Simulation summary

| Compound | Symmetry | System | Theory | Result | experimental value |
|---|---|---|---|---|---|
| ordered Mo0.5W0.5SSe0.75Te0.25 | Pm, #6 | superlattice with 1/1 periodicity | GW (G0W0@PBEsol) | computed band gap 1.15 eV | - |
| Li2NbBiO6 | R32 | 2 + 2 superlattice | DFT (PBE) | m_h* (harmonic average over directions) 4.690 m₀ | - |
| ordered Mg0.5Cd0.25Zn0.25Se0.5S0.5 | C2/m, #12 | superlattice with 2/2 periodicity | revPBE | effective mass of electrons 0.28 m₀ | - |
| ordered KCl0.5Br0.5 | R-3m, #166 | - | DFT-LDA | E_f -2.05 eV atom⁻¹ | - |
| S2W | - | two-dimensional (2D) nanosheet | PBEsol0 | computed smallest direct gap 2.958 eV | - |
| rock salt ClLi | - | - | GW (G0W0@PBE) | computed band gap 8.78 eV | band gap 9.5 eV (NaCl structure, approximate value) |
| Bi2Se2Te | - | two-dimensional (2D) nanosheet, bilayer, 0° twist, Se atop Se | HSE06@PBE | computed smallest direct gap 1.691 eV | - |
| S2Ta | - | two-dimensional (2D) nanosheet | PBE+D3(BJ) | E_f -1.06 eV atom⁻¹ | - |